Computed values

Within DFT (r2SCAN), TaMnCo2 (P3m1, #156) (remark: the magnetic order is undecided) is found to have a largest atomic magnetic moment of 3.67 μ_B, a saturation magnetization of 1.13 T, a magnitude of the spin polarization at the Fermi level of 0.0 % and a magnetic energy difference ΔE = E_other − E_FM (lowest-energy other order) of 3 meV per magnetic atom. LiFe3O5 (P2_1, #4) was studied in DFT (r2SCAN), where its largest atomic magnetic moment equals 3.52 μ_B, its saturation magnetization equals 0.00 T and its magnetic energy difference ΔE = E_other − E_FM (lowest-energy other order) equals -433 meV per magnetic atom. Ca3Tb7Ga2Si4 (C2, #5) was studied in DFT (r2SCAN) (remark: 4f moments left out), where its largest atomic magnetic moment equals 0.05 μ_B, its saturation magnetization equals 0.03 T, its magnitude of the spin polarization at the Fermi level equals 64 % and its magnetic energy difference ΔE = E_other − E_FM (lowest-energy other order) equals 7 meV per magnetic atom. Within r²SCAN+rVV10, CoSeBr (Pmmn, #59) (remark: the magnetic order is undecided) is found to have a largest atomic magnetic moment of 0.09 μ_B, a saturation magnetization of 0.00 T, a magnitude of the spin polarization at the Fermi level of 56 % and a magnetic energy difference ΔE = E_other − E_FM (lowest-energy other order) of 1 meV per magnetic atom. MnF4 (I4/mmm) was studied in DFT (r2SCAN), where its largest atomic magnetic moment equals 2.26 μ_B, its saturation magnetization equals 0.00 T and its magnetic energy difference ΔE = E_other − E_FM (lowest-energy other order) equals -18.7 meV per magnetic atom. RbCrSe2 (R3m, #160) was studied in DFT (r2SCAN), where its largest atomic magnetic moment equals 3.01 μ_B, its saturation magnetization equals 0.35 T and its magnetic energy difference ΔE = E_other − E_FM (lowest-energy other order) equals 0.0 meV per magnetic atom. Within r²SCAN+U, MnPO4 (I-4) is found to have a largest atomic magnetic moment of 3.27 μ_B, a saturation magnetization of 0.00 T and a magnetic energy difference ΔE = E_other − E_FM (lowest-energy other order) of -1 meV per magnetic atom. RbFe(SeO3)(SeO4) (R-3m, #166) was studied in r²SCAN+U, where its largest atomic magnetic moment equals 3.99 μ_B, its saturation magnetization equals 0.00 T and its magnetic energy difference ΔE = E_other − E_FM (lowest-energy other order) equals -17 meV per magnetic atom.